Simulation summary

## LiSr<sub>2</sub>CuN<sub>2</sub> in No. 12
r²SCAN+rVV10 results
formation energy: -0.58 eV/atom

## Pa<sub>2</sub>Ni in No. 140
DFT (r2SCAN) results
density: 14.21 g/cm³
energy above competing phases: 8 meV/atom
cohesive energy: 6.01 eV/atom
states at Fermi level: 1.42 per eV per atom

## Rb3CuTiS4 in C2
DFT (LDA) results
volume: 28.1 Å³/atom

## K<sub>3</sub>Y<sub>2</sub>V<sub>3</sub>O<sub>12</sub> in No. 230
DFT (r2SCAN) results
static dielectric constant: 10.6

## SrMgAsH in No. 156
r²SCAN, of the electrons alone, at long wavelengths results
refractive index: 2.628
birefringence: 0.075

## Be<sub>2</sub>GeO<sub>4</sub> in No. 122, temperature: 900, bands: hse06, carriers: electrons, doping: 19
phonons at Γ and the response to a field (r²SCAN) results
static permittivity, as AMSET was given it: 8.0
polar phonon's effective energy: 92 meV

## Sr<sub>2</sub>BeO<sub>3</sub> in No. 64
DD-r²SCANH with spin-orbit coupling results
theoretical band gap: 6.94 eV

## Fr3BP2 in P21/c
r²SCAN+rVV10 results
theoretical band gap: 1.60 eV